We ran r2SCAN on the SnNb8O21(100) surface in P2/c and found that its surface energy is 0.5 J/m².
We ran r2SCAN+rVV10 on CrTa2Re2O15 in P-1 and found that its magnetic moment is 0.0 μB per atom.
We ran r2SCAN on HfWC2 in P63/mmc and found that its density is 14.35 g/cm³, its cohesive energy is 8.03 eV/atom and its states at Fermi level is 0.025 per eV per atom.
We ran HSE06 on Li2MgSnS4 in Pc and found that its calculated least direct gap is 3.67 eV and its calculated band gap with spin-orbit coupling is 3.65 eV.
We ran r2SCAN+rVV10 on Ca7AgCu6O12Cl4 in Amm2 and found that its formation energy is -2.0 eV per atom.
We ran a learned potential, on slabs that it relaxed and DFT didn't on Hf5BN3 in P3m1 (face: (1 0 4)) and found that its mean surface energy of the equilibrium shape, from slabs that a learned potential relaxed and DFT didn't is 2.00 J/m², its share of the equilibrium shape on its main form of face, from slabs that a learned potential relaxed and DFT didn't is 92 %, its flatness of the equilibrium shape, from slabs that a learned potential relaxed and DFT didn't is 1, its elongation of the equilibrium shape, from slabs that a learned potential relaxed and DFT didn't is 1.04, its sphericity of the equilibrium shape, from slabs that a learned potential relaxed and DFT didn't is 0.83 and its share of the equilibrium shape on {104}, from slabs that a learned potential relaxed and DFT didn't is 0.00 %.
When MgCdZn2S4 in P-4m2 is calculated with HSE06, the calculated least direct gap is 3.07 eV and the calculated band gap with spin-orbit coupling is 3.05 eV.
We ran r2SCAN+D4 on SbTe3 in Cmcm and found that its calculated band gap is 0.0 eV.
We ran r2SCAN on CsCu6O8 in Pmmm and found that its volume is 15 Å³ per atom.
We ran r2SCAN on Na7O3(OH) in R3m and found that its magnetic moment is 0.0 μB per atom.
We ran r2SCAN on the (151) surface of VCoB3 in Cmcm (no spin) and found that its work function is 4.8 eV.
We ran r2SCAN on Ta3WNi2N in Fd-3m (partner: Ag(111)) and found that its work of adhesion to Ag(111) by r2SCAN is 2.86 J/m².
We ran r2SCAN on the (001) surface of CaCdHf2O6 in Pmc21 and found that its surface energy is 1.5 J/m².
When SrNiO2 in P212121 is calculated with HSE06, the calculated band gap is 3.8 eV.
We ran r2SCAN on the (150) surface of CaPrGe3 in Cmcm and found that its work function is 3.1 eV.
We ran r2SCAN on Ta3C in R-3m and found that its density is 15.30 g/cm³, its energy above competing phases is 98 meV/atom, its cohesive energy is 8.30 eV/atom and its states at Fermi level is 0.44 per eV per atom.
When GeSi2O6 in C2 is calculated with r2SCAN+rVV10, the volume is 13 Å³ per atom.
When Ta12Sn6N5 in C2/m (nonmagnetic calculation) is calculated with r2SCAN, the density is 12.77 g/cm³, the cohesive energy is 6.52 eV/atom and the states at Fermi level is 0.43 per eV per atom.
We ran r2SCAN+U on CrTiO3 in P-1 and found that its bulk modulus is 215 GPa.
We ran r2SCAN+rVV10 on the rhombohedral bismuth(III) selenide(0001) surface and found that its ionization energy is 5.9 eV.
When Ba3Sr3Lu2Ir2O12 in R32 is calculated with the study of doping limits (r2SCAN, against HSE06's band edges), the n-type doping limit below the conduction-band bottom is 2.30 eV.
When CsRbPdGe2 in P-1 is calculated with r2SCAN+rVV10, the formation energy is -0.2 eV per atom.
We ran r2SCAN on ScMo3N6 in P63/mcm and found that its bulk modulus is 293 GPa.
When NiV2O6 in Pmc21 is calculated with r2SCAN+U, the formation energy is -2.1 eV per atom.